{"compound": "AlInLa2Pd4", "space_group": "No. 164", "method": "DFT (PBEsol)", "formation energy [eV/atom]": -0.80}
{"compound": "Al2As3Ga6P4Sb", "space_group": "No. 8", "method": "DFT (r2SCAN)", "formation energy [eV/atom]": -0.47}
{"compound": "CuIrS2", "space_group": "No. 166", "method": "PET-OMat-S (machine-learned potential)", "formation energy [eV/atom]": -0.29}
{"compound": "MoNb2TaW2", "space_group": "No. 38", "method": "SCAN+rVV10", "remark": "doubtful: it includes the strain energy of another functional's geometry", "formation energy [eV/atom]": -0.09}
{"compound": "CsKNa2Te2", "space_group": "No. 164", "method": "SCAN", "remark": "doubtful: it includes the strain energy of another functional's geometry", "formation energy [eV/atom]": -1.15}
{"compound": "Lu2Po6Rb3Sc", "space_group": "No. 12", "method": "DFT (r2SCAN)", "formation energy [eV/atom]": -1.27}
{"compound": "Pb2CGe", "space_group": "R3m", "method": "DFT (r2SCAN)", "formation energy [eV/atom]": 0.96}
{"compound": "ordered Sc0.75Ga0.25N", "space_group": "No. 15", "method": "rSCAN", "remark": "doubtful: it includes the strain energy of another functional's geometry", "formation energy [eV/atom]": -1.66}
{"compound": "Hf3Ni2SiGe3", "space_group": "Cm", "method": "DFT (PBEsol)", "formation energy [eV/atom]": -0.68}
{"compound": "Br5ClHgInTl", "space_group": "No. 1", "method": "SevenNet-l3i5 (machine-learned potential)", "formation energy [eV/atom]": -0.84}
{"compound": "indium niobate (InNbO4)", "space_group": "No. 13", "method": "MACE-MPA-0 (machine-learned potential)", "formation energy [eV/atom]": -2.35}
{"compound": "BN2Sc", "space_group": "No. 156", "method": "MACE-MPA-0 (machine-learned potential)", "formation energy [eV/atom]": -0.81}
{"compound": "AlCuPt", "space_group": "No. 216", "method": "OFR2", "remark": "doubtful: it includes the strain energy of another functional's geometry", "formation energy [eV/atom]": -0.44}
{"compound": "Rh4Sc3Zn", "space_group": "No. 166", "method": "DFT (PBEsol)", "formation energy [eV/atom]": -0.90}
{"compound": "Ca2SnTe3", "space_group": "P-3m1", "method": "MS1", "remark": "doubtful: it includes the strain energy of another functional's geometry", "formation energy [eV/atom]": -1.20}
{"compound": "Cd2In2O5", "space_group": "R3m", "method": "r2SCAN+D3(BJ)", "remark": "doubtful: it includes the strain energy of another functional's geometry", "formation energy [eV/atom]": -1.52}
{"compound": "IrPt3", "space_group": "P4/nmm", "method": "DFT (r2SCAN)", "remark": "doubtful: it includes the strain energy of another functional's geometry", "formation energy [eV/atom]": 0.02}
{"compound": "ordered Sn0.375Ge0.625Te", "space_group": "No. 8", "method": "MACE-MPA-0 (machine-learned potential)", "remark": "doubtful: it includes the strain energy of another functional's geometry", "formation energy [eV/atom]": -0.15}
{"compound": "Li2O4PbRb2", "space_group": "No. 12", "method": "DFT (r2SCAN)", "formation energy [eV/atom]": -1.58}
{"compound": "zinc peroxide (ZnO2)", "space_group": "No. 205", "method": "TM", "remark": "doubtful: it includes the strain energy of another functional's geometry", "formation energy [eV/atom]": -0.84, "lab value": "formation enthalpy -300 kJ/mol"}
{"compound": "AsNOSi2", "space_group": "No. 4", "method": "DFT (PBEsol)", "formation energy [eV/atom]": -1.08}
{"compound": "AlAu2BaGa", "space_group": "No. 119", "method": "DFT (PBEsol)", "formation energy [eV/atom]": -0.60}
{"compound": "InRhY", "space_group": "No. 189", "method": "DFT (PBEsol)", "formation energy [eV/atom]": -0.76}
{"compound": "MgRh2Ta", "space_group": "No. 123", "method": "MACE-MPA-0 (machine-learned potential)", "formation energy [eV/atom]": -0.59}